{"formula": "gas-phase DEA channel SiO(OH)2 + e⁻ → SiO(OH)⁻ + OH", "xc": "r²SCAN-D4//ωB97X-D3(BJ)", "remark": "not checked against measurements", "0 K thermochemical threshold energy [eV]": 2.86}
{"formula": "dissociative electron capture by gaseous CuCl(OH) to give Cu(OH)⁻ and atomic chlorine", "xc": "PBE0-D3(BJ)//ωB97X-D3(BJ)", "remark": "not checked against measurements; the double hybrid and the other functionals disagree", "0 K thermochemical threshold energy [eV]": 2.27}
{"formula": "gas-phase dissociative ionization e⁻ + AlMe(OMe)2 → AlMe(OMe) + OCH3⁺ (rearranged) + 2 e⁻", "xc": "B2GP-PLYP-D3(BJ)//ωB97X-D3(BJ)", "remark": "not checked against measurements", "0 K thermochemical threshold energy [eV]": 12.10}
{"formula": "the gas-phase dissociative ionization e⁻ + Ni(CO)4 → Ni(CO)3 + CO⁺ + 2 e⁻", "xc": "r²SCAN-D4//ωB97X-D3(BJ)", "remark": "not checked against measurements", "0 K thermochemical threshold energy [eV]": 15.23}
{"formula": "gas-phase ion-pair dissociation e⁻ + VO2Br → VO2⁺ + Br⁻ + e⁻", "xc": "CCSD(T)//ωB97X-D3(BJ)", "remark": "not checked against measurements; some of this molecule's thresholds have a large triples correction", "0 K thermochemical threshold energy [eV]": 8.92}
{"formula": "gas-phase dissociative ionization e⁻ + PH2Me → PHMe⁺ + H + 2 e⁻", "xc": "r²SCAN-D4//ωB97X-D3(BJ)", "remark": "not checked against measurements", "0 K thermochemical threshold energy [eV]": 12.17}
{"formula": "gas-phase dissociative ionization e⁻ + BCl2(OEt) → BCl(OEt)⁺ + Cl + 2 e⁻", "xc": "CCSD(T)//ωB97X-D3(BJ)", "remark": "not checked against measurements", "0 K thermochemical threshold energy [eV]": 11.55}
{"formula": "gas-phase electron-impact dissociative ionization SbCl2(NCO) + e⁻ → Cl⁺ + SbCl(NCO) + 2e⁻", "xc": "B2GP-PLYP-D3(BJ)//ωB97X-D3(BJ)", "remark": "not checked against measurements", "0 K thermochemical threshold energy [eV]": 16.24}